Computed values

crystal & symmetry & case & functional & remark & result \\
\hline
CuP4S3Br & P-1 & - & r2SCAN+rVV10 & - & exfoliation energy 18.2 meV/Å²; exfoliation energy 28 meV/atom; layer ionisation energy 5.38 eV; layer electron affinity 3.34 eV \\
La3AgSiSe7 & P63 & Si vacancy, in the growth that favours it most & r2SCAN with HSE06 band edges & - & formation energy with Fermi level in mid gap 1.96 eV \\
RhCr3(100) surface & Pm-3n & outermost layer half a plane of Cr, subsurface Cr2Rh & r2SCAN & - & work function 4.23 eV \\
AlVO4 & P-1 & O vacancy, site 2i at 0.16 0.37 0.67 & r2SCAN with HSE06 band edges & further charges may be stable & emission width at 300 K (electron capture at charge +2) 0.66 eV \\
Tl3Ce5(110) surface & I4/mcm & outermost layer half a plane of Ce2Tl2, subsurface 2 Ce & r2SCAN & - & tensile surface stress averaged over directions 0.7 N/m \\
RbH2PO3 & P21/c & Ba(Rb), crystallographic site 4e, x/a = 0.05, y/b = 0.02, z/c = 0.23 & r2SCAN with HSE06 band edges & - & unpaired electrons (charge +1) 0.00; unpaired electrons (charge 0) 1; unpaired electrons (charge -1) 0.00 \\
ZnSe2O5(010) surface & C2/c & outermost layer 2 O, subsurface ZnO & r2SCAN & - & outer atoms move out from slab middle (O) 0.08 Å \\
chalcopyrite AlAgS2 & I-42d & Va(Ag), growth conditions giving the lowest defect formation energy & r2SCAN with HSE06 band edges & further charges may be stable & formation energy with Fermi level at valence band top (charge +1) 1.52 eV; formation energy with Fermi level at valence band top (charge 0) 1.01 eV; formation energy with Fermi level at valence band top (charge -1) 1.48 eV \\
GaRhLa2(10-1) surface & P21/m & outermost layer 2 La, subsurface Rh & r2SCAN & - & work function 2.54 eV \\
InLa3Te2(001) surface & Immm & outermost layer LaTe, subsurface LaIn & r2SCAN+rVV10 & - & work function 3.02 eV \\
Ca2VN3 & C2/c & (10-1) surface, ending in CaV over CaN2 & r2SCAN & - & calculated gap at face 1.03 eV \\
PdCuOSe(211) surface & P4/nmm & outermost layer 2 Se, subsurface PdO & r2SCAN & - & work function 4.95 eV \\
W(S1−xSex)2 (x = 0.25) & P63/mmc & random alloy & r2SCAN+rVV10 & - & volume 18.8 Å³ per atom \\
CuAs2F12 & P-1 & - & r2SCAN+rVV10 & - & net moment 0.00 μB per atom \\
Co2Mn(010) surface & Cmcm & outermost layer Co, subsurface Co and, on the other side, outermost layer Co, subsurface Mn & r2SCAN & - & mean surface energy 2.48 J/m²; mean tensile surface stress averaged over directions 0.9 N/m \\
Ta5N6 & P63/mcm & dilute Y(Ta) & r2SCAN & with a chemical potential of -1.7 eV for the replaced atom & heat of solution from its element -3.04 eV \\